Sn₂SiGe₂ (1 0 0) surface (C2/m), film thickness 9.4 Å
functional: r2SCAN
average nearest-neighbor distance: 2.659 Å
slab thickness between the outermost nuclei: 8.922 Å
shortest nearest-neighbor distance: 2.542 Å

MgZrIrIn (F-43m)
functional: optB86b-vdW
electron band mass: 1.04 m0

Na4SiCN4 (C2/m)
functional: HSE12s
calculated bandgap energy: 2.32 eV

Yb₇Au₃ (P6₃mc)
functional: r2SCAN+rVV10
remark: doubtful: the average over energy may be far from the value at the Fermi level itself, and can even change the other way
density of states N(E) averaged over approximately EF ± 0.4 eV: 6.504 states/eV per atom

FeCo₆P₄ (P-6m2), platinum incorporated on the cobalt sublattice (Pt_{Co}) (4-fold site), 1 out of 18
functional: LDA
remark: not the ground state; doubtful: it includes the strain energy of another functional's geometry
substitution energy E_sub: 1.17 eV

Al5P4Sb (I-4), Sn substituting for P, 1 in 16
functional: r2SCAN+D3(BJ)
total spin magnetic moment of the cell: 1 μB
largest local magnetic moment (spin contribution): 0.154 μB

Y₃PdIn₅ (P31m), neutral vacant indium site (Va_{In}) (12-fold site), periodic cell with 27 atoms
functional: HSE06
density of states N(E) averaged over approximately EF ± 0.4 eV: 0.310 states/eV per atom

Mn₃Co₂Pt₂Ni₅ (Pm), gold incorporated on the platinum sublattice (Au_{Pt}) (next to 4 Co, 4 Mn, 2 Ni and 2 Pt), 1 out of 4
functional: PBEsol
density of states N(E) averaged over approximately EF ± 0.4 eV: 1.244 states/eV per atom
near-EF spin polarization: 9.58 %
total spin magnetic moment of the cell: 29.33 μB
largest local magnetic moment (spin contribution): 3.126 μB

V₂MoCo (Fm-3m), titanium incorporated on the vanadium sublattice (Ti_{V}), 1 out of 16
functional: PBEsol+DMFT
maximum dynamically screened moment of a d shell in the paramagnetic state: 0.466 μB
largest equal-time local magnetic moment of any d shell: 1.853 μB

NbW₃ (1 1 0) surface (Fm-3m), film thickness 6.7 Å
functional: r2SCAN
workfunction: 4.79 eV

NaYCoWO₆ (P2₁), neutral yttrium-on-sodium antisite (Y_{Na}), periodic cell with 40 atoms
functional: r2SCAN
total spin magnetic moment of the cell: 10 μB
largest local magnetic moment (spin contribution): 2.469 μB

Ta₂CoIrGe₂ (Pmc2₁)
functional: PBEsol
heat of formation: -0.49 eV per atom

Sb3Se4 (R-3m), sheet, 1 layer
functional: r2SCAN+D3(BJ)
average nearest-neighbor distance: 2.829 Å
geometric thickness (center to center of the outermost atoms): 9.876 Å
unit-cell edge length a: 4.168 Å

BeZnSn₂As₄ (I-42m), neutral vacant zinc site (Va_{Zn}), 32-atom supercell, elemental reference states
functional: PBEsol
E_form: 2.32 eV

CaAu₂Al (11-20) surface (R-3m), film thickness 8.9 Å
functional: HSEsol
calculated bandgap energy: 0.00 eV

Au₃In₃Sb (R-3)
functional: r2SCAN
mean atomic volume: 24.6 Å³/atom

HfSiO4 (I41/amd), Mn substituting for Hf, 1 in 6
functional: r2SCAN
total spin magnetic moment of the cell: 3 μB
largest local magnetic moment (spin contribution): 3.548 μB

K₂SCl₄Br₂ (1 0 1) surface (I4/m), film thickness 5.7 Å
functional: HSEsol
ionisation energy: 6.95 eV

TaNi5 (C2/m), (100) surface, 11.4 Å film
functional: r2SCAN
specific surface energy: 2.62 J/m²

Y2Nb16C9 (C2/m), middle pair
functional: r2SCAN
remark: doubtful
pair binding energy (negative = bound): -0.158 eV

V₃Co₇ (1 0 0) surface (C2/m), film thickness 6.2 Å
functional: r2SCAN+rVV10
remark: doubtful
specific surface energy: 2.66 J/m²

Ti₅Ru (P6₃/mmc)
functional: PBEsol
remark: without LO-TO splitting
top zone-centre optical mode: 377 cm^-1

Sn₃Si₂GeN₈ (Cm)
functional: HSE06
calculated bandgap energy: 2.47 eV

Ca₃Pd₂Ga₃Ge (10-10) surface (P-62m), film thickness 12.6 Å
functional: HSE12
density of states N(E) averaged over approximately EF ± 0.2 eV: 0.309 states/eV per atom

Cs2PtCl2Br2 (Pmm2), O substituting for Br, 1 in 8
functional: PBEsol
total spin magnetic moment of the cell: 1 μB
largest local magnetic moment (spin contribution): 0.478 μB

manganese selenide (R-3m), neutral vacant manganese site (Va_{Mn}) (7-fold site), periodic cell with 24 atoms
functional: r2SCAN
remark: not the ground state; doubtful: the average over energy may be far from the value at the Fermi level itself, and can even change the other way
density of states N(E) averaged over approximately EF ± 0.4 eV: 0.454 states/eV per atom

Rb₂NaTlF₆ (Fm-3m)
functional: r2SCAN
unit-cell edge length a: 8.795 Å
experiment: a = 8.793 Å (cubic elpasolite)

V2MoMn (Fm-3m), (110) surface, 6.2 Å film
functional: r2SCAN
remark: doubtful
specific surface energy: 2.48 J/m²

TiCoGe (P6₃mc)
functional: r2SCAN
density of states N(E) averaged over approximately EF ± 0.2 eV: 0.880 states/eV per atom

ScZrRh2 (Fm-3m), (110) surface, 4.6 Å film
functional: HSEsol
remark: doubtful: it includes the strain energy of another functional's geometry
specific surface energy: 1.66 J/m²

ScGeTe (P4/nmm), (100) surface, 13.4 Å film
functional: r2SCAN+SOC
density of states N(E) averaged over approximately EF ± 0.2 eV: 0.523 states/eV per atom

potassium calcium chloride (Cmcm), neutral vacant calcium site (Va_{Ca}), periodic cell with 30 atoms
functional: LDA
remark: doubtful: the cell, or its vacuum, may be too small for this result
largest local magnetic moment (spin contribution): 0.468 μB